Computed values

With DD-PBE0 on HSE06 geometries, we obtain for a Ga_{Si}-Cr_{i} pair in diamond cubic Si (charge 0, spin 5/2, about C3v symmetry, nucleus: Si with 4 Si at 2.35 to 2.42 Å and 1 Cr at 2.76 Å, 2.76 Å from the atom with the most spin, mean of 3 alike) (remark: the isotropic part lacks core polarization) an isotropic ²⁹Si hyperfine coupling a of 2.20 MHz and an axial ²⁹Si hyperfine coupling b (A∥ = a + 2b) of -1.46 MHz. Calculations on a Ga_{Si}-Ga_{Si} pair in 4H-SiC (4H polytype, charge -1, spin 1/2, on the hexagonal site of Si and the hexagonal site of Si, about Cs symmetry, nucleus: Si with 4 C at 1.83 to 1.89 Å, 1.83 Å from the atom with the most spin) with HSE06 (remark: the isotropic part lacks core polarization) yield an isotropic ²⁹Si hyperfine coupling a of 19.8 MHz and an axial ²⁹Si hyperfine coupling b (A∥ = a + 2b) of -0.22 MHz.